The etch step (*Ge)GeF3 + H2O(g) → *GeH + GeF3(OH)(g) (H2O breaking the last Ge-Ge back bond; once the site has reacted with 2 F2) on F/Ge(100)-(2×1) with F-Ge-Ge-F dimers (simulation box with 1.28 nm² in-plane area) was studied in r²SCAN+rVV10 (remark: other bonds change too; the saddle covers only a later part of the step), where its Ge-O distance at the transition state (a bond that the reaction forms) equals 1.78 Å, its Ge-H distance at the transition state (a bond that the reaction forms) equals 1.86 Å, its scissile O–H bond length in the transition structure equals 1.18 Å, its TS bond distance of the Ge–Ge bond cleaved in the reaction equals 4.04 Å and its lower-bound value of the transition structure's imaginary frequency equals 565 cm-1.